Calculated properties

r2SCAN meta-GGA gives orthorhombic ZnSrF4 (space group Cmc21) an n-type DOS effective mass of 0.54 m_e, a conduction band effective density of states Nc at 300 K of 1e+19 cm⁻³, an energy separation between the two lowest conduction bands of 2.59 eV, a mh of 2.3 m_e, an effective hole mass for density of states calculations of 9.4 m_e and a Nv at 300 K of 7.2e+20 cm⁻³.
r²SCAN+rVV10 predicts that trigonal SnF2 (space group P-3m1) has an n-type DOS effective mass of 1.9 m_e, a conduction band effective density of states Nc at 300 K of 6.5e+19 cm⁻³, an energy separation between the two lowest conduction bands of 0.82 eV, a mh of 2.2 m_e, an effective hole mass for density of states calculations of 2.5 m_e and a Nv at 300 K of 1e+20 cm⁻³.
r2SCAN meta-GGA predicts that Ag7AlF12 (space group P-1) has an n-type DOS effective mass of 6.5 m_e, a conduction band effective density of states Nc at 300 K of 4.1e+20 cm⁻³, a gap to the next-higher conduction band in the same spin channel of 0.08 eV, a mh of 20 m_e, an effective hole mass for density of states calculations of 9.8 m_e and a Nv at 300 K of 7.7e+20 cm⁻³.
r²SCAN+rVV10 predicts that rhombohedral PtMn3S8 (space group R-3m) has an n-type DOS effective mass of 1.8 m_e, a conduction band effective density of states Nc at 300 K of 5.8e+19 cm⁻³, a gap to the next-higher conduction band in the same spin channel of 0.06 eV, a mh of 1.3 m_e, an effective hole mass for density of states calculations of 3.9 m_e and a Nv at 300 K of 1.9e+20 cm⁻³.
r²SCAN+rVV10 gives C13H12Cl2N2OZn (space group P-1) an n-type DOS effective mass of 8.3 m_e, a conduction band effective density of states Nc at 300 K of 6e+20 cm⁻³, an energy separation between the two lowest conduction bands of 0.07 eV, a mh of 7.2 m_e, an effective hole mass for density of states calculations of 7.9 m_e and a Nv at 300 K of 5.6e+20 cm⁻³.
r2SCAN meta-GGA predicts that monoclinic ScMgCuSe3 (space group P21/m) has an n-type DOS effective mass of 0.88 m_e, a conduction band effective density of states Nc at 300 K of 2.1e+19 cm⁻³, an energy separation between the two lowest conduction bands of 0.27 eV, a mh of 0.70 m_e, an effective hole mass for density of states calculations of 2.1 m_e and a Nv at 300 K of 7.6e+19 cm⁻³.
r2SCAN meta-GGA predicts that monoclinic CeLiNaS3 (space group P21/m) has an n-type DOS effective mass of 28 m_e, a conduction band effective density of states Nc at 300 K of 3.7e+21 cm⁻³, an energy separation between the two lowest conduction bands of 0.00 eV, a mh of 1.8 m_e, an effective hole mass for density of states calculations of 4.9 m_e and a Nv at 300 K of 2.7e+20 cm⁻³.
r2SCAN meta-GGA gives AgSbSO2F6 (space group P21/c) an n-type DOS effective mass of 22 m_e, a conduction band effective density of states Nc at 300 K of 2.5e+21 cm⁻³, an energy separation between the two lowest conduction bands of 0.00 eV, a mh of 21 m_e, an effective hole mass for density of states calculations of 26 m_e and a Nv at 300 K of 3.4e+21 cm⁻³.
r²SCAN+U predicts that rhombohedral SnNiO3 (space group R-3) has an n-type DOS effective mass of 0.28 m_e, a conduction band effective density of states Nc at 300 K of 3.7e+18 cm⁻³, a gap to the next-higher conduction band in the same spin channel of 1.87 eV, a mh of 6.4 m_e, an effective hole mass for density of states calculations of 13 m_e and a Nv at 300 K of 1.2e+21 cm⁻³.
r²SCAN+rVV10 gives trigonal Tm2CBrCl (space group P3m1) an n-type DOS effective mass of 1.5 m_e, a conduction band effective density of states Nc at 300 K of 4.7e+19 cm⁻³, an energy separation between the two lowest conduction bands of 3.50 eV, a mh of 2.2 m_e, an effective hole mass for density of states calculations of 5.0 m_e and a Nv at 300 K of 2.8e+20 cm⁻³.
r2SCAN meta-GGA gives monoclinic NbCs3F7 (space group Cm) an n-type DOS effective mass of 17 m_e, a conduction band effective density of states Nc at 300 K of 1.8e+21 cm⁻³, a gap to the next-higher conduction band in the same spin channel of 0.92 eV, an energy separation to the opposite-spin conduction band minimum of 0.56 eV, an effective hole mass for density of states calculations of 15 m_e and a Nv at 300 K of 1.5e+21 cm⁻³.
r²SCAN+rVV10 predicts that orthorhombic AuRb2Sb (space group Cmcm) has an n-type DOS effective mass of 0.44 m_e, a conduction band effective density of states Nc at 300 K of 7.4e+18 cm⁻³, an energy separation between the two lowest conduction bands of 0.36 eV, a mh of 2.2 m_e, an effective hole mass for density of states calculations of 2.8 m_e and a Nv at 300 K of 1.2e+20 cm⁻³.
r²SCAN+rVV10 predicts that monoclinic C18H14N4OS (space group P21) has an n-type DOS effective mass of 8.7 m_e, a conduction band effective density of states Nc at 300 K of 6.4e+20 cm⁻³, an energy separation between the two lowest conduction bands of 0.00 eV, a mh of 28 m_e, an effective hole mass for density of states calculations of 15 m_e and a Nv at 300 K of 1.4e+21 cm⁻³.
r2SCAN meta-GGA predicts that ZrTa(PO4)3 (space group R3c) has an n-type DOS effective mass of 7.8 m_e, a conduction band effective density of states Nc at 300 K of 5.5e+20 cm⁻³, an energy separation between the two lowest conduction bands of 0.00 eV, a mh of 5.9 m_e, an effective hole mass for density of states calculations of 14 m_e and a Nv at 300 K of 1.3e+21 cm⁻³.
r²SCAN+rVV10 gives C3H10Cl2N2O4 (space group P-1) an n-type DOS effective mass of 3.9 m_e, a conduction band effective density of states Nc at 300 K of 2e+20 cm⁻³, an energy separation between the two lowest conduction bands of 0.11 eV, a mh of 8.2 m_e, an effective hole mass for density of states calculations of 6.1 m_e and a Nv at 300 K of 3.8e+20 cm⁻³.
r²SCAN+rVV10 predicts that Ti2At3Cl3 (space group P-62m) has an n-type DOS effective mass of 12 m_e, a conduction band effective density of states Nc at 300 K of 1.1e+21 cm⁻³, a gap to the next-higher conduction band in the same spin channel of 0.00 eV, a mh of 1.5 m_e, an effective hole mass for density of states calculations of 4.3 m_e and a Nv at 300 K of 2.2e+20 cm⁻³.
r²SCAN+rVV10 predicts that K2Ag2PuTe4 (space group C2/m) has an n-type DOS effective mass of 6.0 m_e, a conduction band effective density of states Nc at 300 K of 3.7e+20 cm⁻³, a gap to the next-higher conduction band in the same spin channel of 0.01 eV, a mh of 0.99 m_e, an effective hole mass for density of states calculations of 1.4 m_e and a Nv at 300 K of 4.3e+19 cm⁻³.
r2SCAN meta-GGA predicts that orthorhombic NbCa5N5 (space group Pbcm) has an n-type DOS effective mass of 0.45 m_e, a conduction band effective density of states Nc at 300 K of 7.5e+18 cm⁻³, an energy separation between the two lowest conduction bands of 0.44 eV, a mh of 4.9 m_e, an effective hole mass for density of states calculations of 5.3 m_e and a Nv at 300 K of 3.1e+20 cm⁻³.
r²SCAN+rVV10 gives orthorhombic Ta2Sb2S7 (space group Imm2) an n-type DOS effective mass of 0.69 m_e, a conduction band effective density of states Nc at 300 K of 1.4e+19 cm⁻³, an energy separation between the two lowest conduction bands of 0.94 eV, a mh of 1.8 m_e, an effective hole mass for density of states calculations of 3.1 m_e and a Nv at 300 K of 1.4e+20 cm⁻³.
r²SCAN+rVV10 gives C14H12CdO7 (space group Ima2) an n-type DOS effective mass of 10 m_e, a conduction band effective density of states Nc at 300 K of 8e+20 cm⁻³, an energy separation between the two lowest conduction bands of 0.00 eV, a mh of 35 m_e, an effective hole mass for density of states calculations of 19 m_e and a Nv at 300 K of 2e+21 cm⁻³.
r²SCAN+rVV10 predicts that CsNi2Se3 (space group P-3m1) has an n-type DOS effective mass of 3.3 m_e, a conduction band effective density of states Nc at 300 K of 1.5e+20 cm⁻³, an energy separation between the two lowest conduction bands of 0.46 eV, a mh of 2.9 m_e, an effective hole mass for density of states calculations of 6.6 m_e and a Nv at 300 K of 4.2e+20 cm⁻³.
r²SCAN+rVV10 predicts that tetragonal ordered Mg0.2Hg0.8Te (space group I-4m2) has an n-type DOS effective mass of 0.020 m_e, a conduction band effective density of states Nc at 300 K of 7.2e+16 cm⁻³, an energy separation between the two lowest conduction bands of 1.72 eV, a mh of 0.55 m_e, an effective hole mass for density of states calculations of 1.1 m_e and a Nv at 300 K of 2.9e+19 cm⁻³.
r2SCAN meta-GGA predicts that Ca2PtIrO6 (space group C2/m) has an n-type DOS effective mass of 19 m_e, a conduction band effective density of states Nc at 300 K of 2.1e+21 cm⁻³, a gap to the next-higher conduction band in the same spin channel of 0.21 eV, a mh of 2.2 m_e, an effective hole mass for density of states calculations of 4.5 m_e and a Nv at 300 K of 2.4e+20 cm⁻³.
r²SCAN+rVV10 gives tetragonal SnCd2S4 (space group I-4) an n-type DOS effective mass of 0.21 m_e, a conduction band effective density of states Nc at 300 K of 2.4e+18 cm⁻³, an energy separation between the two lowest conduction bands of 1.63 eV, a mh of 0.92 m_e, an effective hole mass for density of states calculations of 2.3 m_e and a Nv at 300 K of 8.7e+19 cm⁻³.
r²SCAN+U gives orthorhombic NbCoBa4O8 (space group Cmmm) an n-type DOS effective mass of 20 m_e, a conduction band effective density of states Nc at 300 K of 2.2e+21 cm⁻³, a gap to the next-higher conduction band in the same spin channel of 0.00 eV, a mh of 4.3 m_e, an effective hole mass for density of states calculations of 3.8 m_e and a Nv at 300 K of 1.9e+20 cm⁻³.
r²SCAN+rVV10 gives rhombohedral PtSrCl6 (space group R-3m) an n-type DOS effective mass of 3.4 m_e, a conduction band effective density of states Nc at 300 K of 1.6e+20 cm⁻³, an energy separation between the two lowest conduction bands of 0.00 eV, a mh of 3.5 m_e, an effective hole mass for density of states calculations of 11 m_e and a Nv at 300 K of 9.5e+20 cm⁻³.
r2SCAN meta-GGA gives cubic NbErBa2O6 (space group Fm-3m) an n-type DOS effective mass of 5.0 m_e, a conduction band effective density of states Nc at 300 K of 2.8e+20 cm⁻³, an energy separation between the two lowest conduction bands of 0.00 eV, a mh of 2.2 m_e, an effective hole mass for density of states calculations of 7.2 m_e and a Nv at 300 K of 4.8e+20 cm⁻³.
r²SCAN+rVV10 predicts that K2CaMgBi2 (space group P-4m2) has an n-type DOS effective mass of 0.13 m_e, a conduction band effective density of states Nc at 300 K of 1.2e+18 cm⁻³, an energy separation between the two lowest conduction bands of 0.90 eV, a mh of 1.5 m_e, an effective hole mass for density of states calculations of 9.5 m_e and a Nv at 300 K of 7.3e+20 cm⁻³.
r²SCAN+rVV10 gives orthorhombic ZnLuCsS3 (space group Cmcm) an n-type DOS effective mass of 0.81 m_e, a conduction band effective density of states Nc at 300 K of 1.8e+19 cm⁻³, an energy separation between the two lowest conduction bands of 0.33 eV, a mh of 0.83 m_e, an effective hole mass for density of states calculations of 1.5 m_e and a Nv at 300 K of 4.5e+19 cm⁻³.
r²SCAN+rVV10 gives rhombohedral PuThBr6 (space group R-3) an n-type DOS effective mass of 8.8 m_e, a conduction band effective density of states Nc at 300 K of 6.5e+20 cm⁻³, a gap to the next-higher conduction band in the same spin channel of 0.01 eV, an energy separation to the opposite-spin conduction band minimum of 0.14 eV, a mh of 26 m_e and an effective hole mass for density of states calculations of 15 m_e.
r²SCAN+rVV10 predicts that Tl2PuBrCl4 (space group R-3m) has an n-type DOS effective mass of 11 m_e, a conduction band effective density of states Nc at 300 K of 9.1e+20 cm⁻³, a gap to the next-higher conduction band in the same spin channel of 0.17 eV, a mh of 5.2 m_e, an effective hole mass for density of states calculations of 5.0 m_e and a Nv at 300 K of 2.8e+20 cm⁻³.
r2SCAN meta-GGA gives monoclinic PtCu2Y2Sr2BaO10 (space group Cm) an n-type DOS effective mass of 10 m_e, a conduction band effective density of states Nc at 300 K of 8e+20 cm⁻³, a gap to the next-higher conduction band in the same spin channel of 0.92 eV, an energy separation to the opposite-spin conduction band minimum of 0.08 eV, a mh of 5.9 m_e and an effective hole mass for density of states calculations of 4.4 m_e.